DFT results

polar o-phase (Pca21) Hf₀.₅Zr₀.₅O₂ (111) film with 5 layers of metal ions and vacuum on both sides, polar along c, Hf and Zr ordered in alternate layers, positive face with 3 adsorbed H₂O minus 1 H⁺, negative face with 3 adsorbed H₂O plus 1 H⁺, all per 45 Å² | r2SCAN+rVV10 (remark: not checked against measurements) | mean bond length of oxygen with 3 cation neighbours on the negatively polarised face 2.13 Å | mean Bader charge on O atoms coordinated to 3 cations on the negatively poled surface -1.33 e | mean bond length of oxygen with 4 cation neighbours on the negatively polarised face 2.17 Å | mean Bader charge on O atoms coordinated to 4 cations on the negatively poled surface -1.34 e | average length of the bond from OH to its 1 coordinating metal ion at the negative polar termination 2.15 Å | average Bader charge qB of OH attached to 1 cation on the negatively polarised face -0.70 e
the gas-phase dissociative ionization e⁻ + RuClBr → RuCl + Br⁺ + 2 e⁻ | PBE0-D3(BJ)//ωB97X-D3(BJ) (remark: not checked against measurements; includes a large, rough spin-orbit shift) | thermochemical threshold at 0 K 15.21 eV
Ruddlesden-Popper phase Sr₄Ti₃O₁₀, (001) film at -1% biaxial strain, space group Cmce, the ideal Ruddlesden-Popper cell's axes a ≤ b, single domain at 0 K and fixed strain | LDA (remark: the same calculation in r2SCAN+rVV10 missed its lab check) | out-of-plane dielectric constant between fields of ±1 MV/cm 39.9 | out-of-plane ΔP at 1 MV/cm 3.45 μC/cm2 | electrostatic energy density stored at 1 MV/cm along the film normal 1.72 J/cm³
gaseous TaCl5(OH2), name: aquapentachlorotantalum | ωB97X-D3(BJ) | shortest distance from the central tantalum atom to a ligand chlorine atom 2.251 Å | longest Ta(center)–Cl(ligand) distance 2.339 Å | Ta–O interatomic distance 2.300 Å | minimum Cl-Ta-Cl angle 88 degrees | ∠(Cl–Ta–Cl)_max 168 degrees | smallest angle subtended at tantalum by its chlorine and oxygen neighbours 79 degrees
non-crystalline Al₂O₃ with 7.2 surface OH groups per square nanometer, reaction [C2H3O2]* + Mo(PhEt)2 → [C2H3O2]Mo(PhEt)* + PhEt (Mo(PhEt)2 = bis(ethylbenzene)molybdenum) at a full inhibitor layer of acetic acid (bound by AcOH + OH* → C2H3O2* + H2O; 5.4 per nm²), at a gas pressure of 10 Pa, in a 1.11 nm² simulation cell | transition-state theory on optB88-vdW//r2SCAN+rVV10 (remark: not checked against measurements; an unconfirmed saddle; one patch of a glass that a learned potential made; the reference layer relaxed to a lower form; the slab has a lower form; with estimated vibrations) | Arrhenius activation energy of the reaction from the adsorbed state at 250 °C 1.36 eV | log10 of the rate constant from the adsorbed state in s⁻¹ at 250 °C -0.1 | log10 γ (γ = reaction probability per collision) at 250 °C -10.4
amorphous indium gallium zinc oxide with an atomic ratio of In:Ga:Zn = 1:1:2, O atom (bonded to 1 In, 1 Ga and 1 Zn at 1.88 to 2.13 Å), melt-quench model no. 1, without defects | HSE06 on r2SCAN geometries (remark: such values missed their lab check; a learned potential made the glass; the sign means little, as η is near 1) | ¹⁷O quadrupole coupling constant (C_Q) 2.68 MHz
ZrGeTe (P4/nmm), r2SCAN structure | r2SCAN+SOC + Boltzmann transport with a constant relaxation time (remark: the same calculation in r2SCAN missed its lab check on Hall coefficients for a constant mean free path; so anisotropic that a polycrystal's value can lie far from the mean) | initial slope dρ_H/dB of the ordinary Hall resistivity for B ∥ a at 295 K (negative if electron-like) -9.45 ×10⁻¹⁰ m³/C | low-field ordinary Hall coefficient RH at 295 K for B ∥ c 2.56 ×10⁻¹⁰ m³/C | ordinary Hall effect (OHE) coefficient averaged over orientations at 295 K (weak field, negative for electrons) -5.45 ×10⁻¹⁰ m³/C
the gas-phase reaction CrBr4 → CrBr3 + Br | a collision-limit estimate on PBE0-D3(BJ) (remark: not checked against measurements) | log10 of an upper bound on the high-pressure rate constant in s⁻¹ at 200 °C -2.1 | log10 of an upper bound on the high-pressure rate constant in s⁻¹ at 300 °C 1.3 | log10 of an upper bound on the high-pressure rate constant in s⁻¹ at 400 °C 3.7
H-passivated Si(001)-(2×1) with −1.5% biaxial in-plane strain, reaction Ge (second layer) + Si (top layer) → Ge (top layer) + Si (second layer) (direct exchange between the top two layers; the two bonded atoms swap places directly, with no adatom or vacancy to help), in-plane supercell area 2.29 nm² | HSE06-D3(BJ)//r2SCAN+rVV10 (remark: not checked against measurements; a spin crossing wasn't calculated; a structure isn't fully relaxed) | activation energy barrier (Ea) 3.59 eV | reverse barrier height Eb,rev 3.50 eV
wurtzite GaN with 8.33% Gd on the cation sublattice, (0001) film, 0% biaxial strain, one Ga₄₄Gd₄N₄₈ SQS | r2SCAN (remark: the same calculation in HSE06 missed its lab check; 4f levels left out) | computed bandgap (counting any defect levels) 2.29 eV
fcc Al(100) slab with one O adsorbate atom per surface supercell, slab supercell with a 128 Å² surface area per side | PBEsol + Boltzmann transport (remark: the same calculation in r2SCAN missed its lab check) | diffuse scattering fraction 1 - p (0 for specular scattering) 0.279 | Δρ·d per surface, thick-film limit 2.96 μΩ cm nm | σ_diff per defect 26.7 Å² | Δ(ρt)/nd with nd in nm⁻² (clean surface as reference) 2.83 μΩ cm nm
amorphous indium gallium zinc oxide with an atomic ratio of In:Ga:Zn = 3:2:1, O atom (bonded to 2 In, 1 Ga and 1 Zn; 3.90 Å from the defect) at interstitial H (charge -1; as a hydroxyl; nearest metals Zn at 2.3 Å, Ga at 2.5 Å, In at 2.7 Å, In at 2.7 Å and In at 2.7 Å) | r2SCAN (remark: such values missed their lab check; a learned potential made the glass; it may ionize in a larger cell; metals trap two of the electrons, and in HSE06 such forms are almost never as stable as charge +1; includes a lasting rearrangement of the glass; the sign means little, as η is near 1) | ¹⁷O quadrupole coupling constant (C_Q) -1.20 MHz | asymmetry parameter of the nuclear quadrupole interaction 0.91
bare Ru(0001) slab, surface Ru atom (bonded to 9 Ru, and to Si of the adsorbate; level with the adsorbate-free surface's top heavy atom) beside the adsorbed product of the step SiH3(NiPr2) → SiH3* + NiPr2*, at a coverage of 0.99/nm² | r2SCAN on r2SCAN+rVV10 geometries (remark: the product may have lower forms) | Ru Bader charge (ground state) -0.30 e | final-state Bader charge of Ru, including the core-hole charge -0.57 e
formation of cyclo[CCH₂CH₂CHCHCHCH₂CH]* and H* from cyclo[CCH₂CH₂CHCHCH₂CH₂CH]* on the Rh(211) facet | r2SCAN+rVV10//rev-vdW-DF2 (remark: not checked against measurements; the slab's lower magnetic state isn't used) | ΔrE for separately adsorbed species -0.32 eV
gaseous Mo(HCOO)(OH)Br2 | ωB97M-V//ωB97X-D3(BJ) (remark: the singlet is spin-contaminated, so the true gap may be twice this) | singlet energy relative to the triplet 35.8 kJ/mol
gaseous WF4, name: tungsten tetrafluoride | r2SCAN-D4//ωB97X-D3(BJ) (remark: not checked against measurements) | vertical IE 9.60 eV | IE_ad 8.69 eV | vertical EA 1.33 eV | AEA 1.92 eV | VDE of the anion 2.23 eV
second intermediate in the aqueous cleavage of the Si-N bond of Si(NH2)2F-NH2 (a cluster model of silicon nitride) by F⁻, 3 further explicit waters, etchant at 1 mol/L, associative path; at this point: adduct | B3LYP-D4/C-PCM | Si–N(leaving group) distance 1.756 Å | d(Si–O) of the new bond 1.674 Å | angle θ between the newly formed bond and the bond to the leaving group (LG) 115 degrees
rhombohedral YOF (R-3m), As on F's site | r2SCAN with HSE06 band edges (remark: the host's gap may be too narrow) | (2-/-) level relative to the valence band maximum 4.29 eV | (2-/-) level's depth below the conduction band minimum 2.34 eV
gas-phase dissociative ionization e⁻ + SiCl(OMe)2 → SiCl(OMe)⁺ + OCH3 + 2 e⁻ | ωB97M-V//ωB97X-D3(BJ) (remark: not checked against measurements) | thermochemical threshold at 0 K 11.81 eV
CNH₂* dissociation into NH₂* and C* on the Si-terminated CoSi₂(111) surface | RPBE//rev-vdW-DF2 | energy barrier for the surface reaction from the adsorbed initial state 1.69 eV
Al at the Σ19 (116)[1-10] symmetric tilt grain boundary in bcc Mo, substituting for Mo, 3.27 solute atoms per nm² | r2SCAN + Landauer transport (remark: this method missed its lab check on pure metals' clean boundaries; may not be converged) | change in specific resistance relative to the clean grain boundary 0.050 fΩ m² | areal resistance 0.901 fΩ m² | electron reflection coefficient R (mean) 52.7 % | Landauer conductance per unit area 0.5852 ×10¹⁵ S/m²
RuCl(CO)2 adsorbed on Ru/Si-terminated CsCl-type RuSi(110) | optB88-vdW//rev-vdW-DF2 (remark: the same calculation in rev-vdW-DF2 missed its lab check) | formation energy with Ru(s), CH₄(g), H₂O(g), HCl(g) and H₂(g) as reference species 1.81 eV
the aqueous cleavage of the Si-N bond of Si(NH2)2F-NHSiH3 (a cluster model of silicon nitride) by water (helped by acetic acid), 3 further explicit waters, etchant at 1 mol/L, associative path | PBE0-D3(BJ)/SMD//B3LYP-D4 (remark: this method missed its lab check) | Gibbs free energy of the fourth transition state (Si-N bond cleavage) relative to the separated reactants at 25 °C -9.6 kJ/mol | ΔG(separated reactants → product complex) at 25 °C -83.6 kJ/mol
the gas-phase ligand exchange AlF3 + Zn(C2H5)2 → Al(C2H5)F2 + Zn(C2H5)F | transition-state theory with Eckart tunneling on CCSD(T)//ωB97X-D3(BJ) (remark: not checked against measurements; in ωB97M-V at 300 °C it's limited by the products' separation, so only an upper bound; part of the path wasn't followed, so the barrier may be higher; overstated, as the saddle lies below the reactants; the pair may be trapped as a complex; its basis overbinds saddles with such heavy atoms, so the barrier is probably too low) | log₁₀ of the second-order rate constant (cm³ molecule⁻¹ s⁻¹) in the infinite-pressure limit at 100 °C -18.1 | log₁₀ of the second-order rate constant (cm³ molecule⁻¹ s⁻¹) in the infinite-pressure limit at 200 °C -16.1 | log₁₀ of the second-order rate constant (cm³ molecule⁻¹ s⁻¹) in the infinite-pressure limit at 300 °C -14.8 | log₁₀ of the second-order rate constant (cm³ molecule⁻¹ s⁻¹) in the infinite-pressure limit at 400 °C -13.8
2×1-reconstructed Si(001), otherwise H-terminated, reaction GeH3* + H* → GeH2* + H2(g) (elimination from an adsorbed fragment; the group's H leaves with the other site's H) at neighbouring atoms of two dimers in one row (Si-GeH3 and Si-H), in-plane supercell area 2.36 nm² | transition-state theory on HSE06-D3(BJ)//r2SCAN+rVV10 (remark: not checked against measurements) | base-10 logarithm of the barrier-crossing rate constant in s⁻¹ at 400 °C -7.7 | base-10 logarithm of the barrier-crossing rate constant in s⁻¹ at 600 °C -2.9 | base-10 logarithm of the barrier-crossing rate constant in s⁻¹ at 800 °C 0.1 | base-10 logarithm of the barrier-crossing rate constant in s⁻¹ at 1000 °C 2.2
the reaction Al(iPr-amd)Cl* → AlCl* + iPr-amd* on Al-terminated θ-CuAl2(001), iPr-amd: N,N'-diisopropylacetamidinate | optB88-vdW//rev-vdW-DF2 (remark: this method puts whole depositions too far uphill) | ΔrE for separately adsorbed species 0.41 eV
alpha-quartz silicon dioxide (P3₂21), C_{Si} center, total spin moment of 1 μB in the +1 charge state and 0 μB in the 0 charge state | HISS (remark: one vibration describes it poorly; the carrier changes its orbital on the way; from an extrapolated curve; such barriers missed their lab check, and real ones can be far lower) | hole capture barrier Eb (classical, CCD, initial charge state q = 0) 0.38 eV | ΔEb for h⁺ capture (Marcus), initial charge state 0 0.18 eV
bare amorphous HfO2, etch step CCl4(g) → CCl3 (near the surface, with no covalent bond to it) + Cl (on 1 Hf), where the CCl3 is held as a cation (CCl4 breaking its C-Cl bond), 1.19 nm² cell | HSE06-D3(BJ)//r2SCAN+rVV10 (remark: not checked against measurements; one patch of a glass that a learned potential made) | reactant adsorption energy before reaction (negative means binding) -0.97 eV | reaction energy relative to the separated reactants -0.32 eV
parallel bilayer of BN midway between Ab Bc and Ab Ca stacking, notation starts at the bottom, capitals mark anions, subject to a perpendicular field D/ε0, positive when directed upward, structure kept fixed | LDA (remark: not checked against measurements) | energy relative to Ab Bc stacking at -2 V/nm 3.75 meV per unit cell | energy relative to Ab Bc stacking at -1 V/nm 4.20 meV per unit cell | energy relative to Ab Bc stacking at -0.4 V/nm 4.47 meV per unit cell | energy relative to Ab Bc stacking at 0 V/nm 4.65 meV per unit cell | energy relative to Ab Bc stacking at 0.4 V/nm 4.83 meV per unit cell | energy relative to Ab Bc stacking at 1 V/nm 5.10 meV per unit cell
fluorinated bixbyite In₂O₃(111) with 3.4 μ-F per nm², after each of 2.3 O per nm² was exchanged for 2 F, reaction O(surface) + F2(g) → 2 F(surface) + 1/2 O2(g), 1.78 nm² slab cell | RPBE//r2SCAN+rVV10 (remark: not checked against measurements; a rebuilt layer, which a real surface needn't reach) | mean energy change of the reaction on going from zero to this coverage -3.89 eV
MnBr + CO⁺ product channel in the gas-phase dissociation of MnBr(CO)⁺ | ωB97M-V//ωB97X-D3(BJ) (remark: not checked against measurements; unsure, as CCSD(T) disagrees) | dissociation energy at 0 K 7.72 eV
InGaZnO₄ quenched into the amorphous state at 270 K ps⁻¹, Zn atom (bonded to 5 O at 1.95 to 2.29 Å), melt-quench model no. 3, without defects | LAK on r2SCAN geometries (remark: such values missed their lab check; a learned potential made the glass; the sign means little, as η is near 1) | C_Q (e²qQ/h) of ⁶⁷Zn 22.1 MHz